Formula  Symmetry  Case  Theory  Remark  Quadrupole coupling constant CQ(²⁷Al) [MHz]  N↑ − N↓ in the atom's Voronoi cell [electrons]
α-Al2O3  R-3c  interstitial C, charge +3, spin 1/2, about C1 symmetry, nucleus: Al with 6 O at 1.75 to 2.17 Å, 2.43 Å from the atom with the most spin  DD-PBE0 on HSE06 geometries  a lower, rearranged state exists  4.22  0.005